First-principles data

Compound	System	Theory	Remark	Result
CH$_{2}$C(CH$_{2}$)NCCH$_{2}$* fragmentation step giving CH$_{2}$C(CH$_{2}$)N* + CH$_{2}$C* on a θ-CuAl$_{2}$(001) slab terminated by Al	-	rev-vdW-DF2	this method missed its lab check; the surface itself rearranges	activation barrier relative to the adsorbed reactant 1.11 eV
bare (111)-oriented iridium surface	surface Ir atom (bonded to 9 Ir, and to N of the adsorbate; 0.1 Å above the adsorbate-free surface's top heavy atom; one of 2 alike) beside intact adsorbed benzotriazole, surface coverage 0.98 nm⁻²	PBEsol ΔSCF on r2SCAN+rVV10 geometries	its lab check passed, but had no case like this	Ir 4f7/2 binding energy (referenced to the Fermi level, calibrated to one measured line) 60.57 eV; iridium 4f7/2 core-electron binding energy shift (ΔCEBE) from the same level in the substrate -0.24 eV